Computed values

| formula | space group | theory | result |
|---|---|---|---|
| TaCrGe | P-62m | r²SCAN | size of the spin moment per tantalum atom with spin-orbit interaction included 0.28 Bohr magnetons; size of the spin moment per chromium atom with spin-orbit interaction included 2.51 Bohr magnetons; total spin magnetic moment with spin-orbit coupling 2.33 μB per formula unit |
| monoclinic HfNbCoSi2 | C2/m, #12 | r²SCAN | size of the spin moment per cobalt atom with spin-orbit interaction included 0.79 Bohr magnetons |
| cubic Rb2PuBr6 | Fm-3m, #225 | r²SCAN+U | size of the spin moment per plutonium atom with spin-orbit interaction included 3.82 Bohr magnetons |
| tetragonal AgAm5S8 | I-4, #82 | r²SCAN | size of the spin moment per americium atom with spin-orbit interaction included 5.71 Bohr magnetons; size of the spin moment per sulfur atom with spin-orbit interaction included 0.16 Bohr magnetons; total spin magnetic moment with spin-orbit coupling 29.23 μB per formula unit |
| monoclinic Cs3PuBr6 | P2_1/c, #14 | r²SCAN+U | size of the spin moment per plutonium atom with spin-orbit interaction included 4.64 Bohr magnetons; total spin magnetic moment with spin-orbit coupling 4.86 μB per formula unit |
| monoclinic Co2TeO3 | C2/c, #15 | r²SCAN+U | size of the spin moment per cobalt atom with spin-orbit interaction included 2.44 Bohr magnetons |
| tetragonal Sr8SnBi5 | I-4, #82 | r²SCAN+rVV10 | size of the spin moment per tin atom with spin-orbit interaction included 0.49 Bohr magnetons |
| BaPb2MnCl8 | P2/m | r²SCAN+U+rVV10 | size of the spin moment per manganese atom with spin-orbit interaction included 4.50 Bohr magnetons |
| monoclinic Li2PuSbS4 | P2/m, #10 | r²SCAN | size of the spin moment per plutonium atom with spin-orbit interaction included 4.52 Bohr magnetons |
| orthorhombic W2FeB2 | Immm, #71 | r²SCAN | size of the spin moment per iron atom with spin-orbit interaction included 1.62 Bohr magnetons |
| cubic U4Os7Ge6 | Im-3m, #229 | r²SCAN | size of the spin moment per uranium atom with spin-orbit interaction included 1.54 Bohr magnetons; size of the spin moment per osmium atom with spin-orbit interaction included 0.17 Bohr magnetons; total spin magnetic moment with spin-orbit coupling 6.18 μB per formula unit |
| orthorhombic CsCdPuSe3 | Cmcm, #63 | r²SCAN+rVV10 | size of the spin moment per plutonium atom with spin-orbit interaction included 4.69 Bohr magnetons; total spin magnetic moment with spin-orbit coupling 4.86 μB per formula unit |